With r²SCAN+rVV10, we obtain for LiZn2ScS4 (space group P-3m1) a density of 3.44 g/cm³, an energy above competing phases of 52 meV/atom and a cohesive energy of 4.14 eV/atom.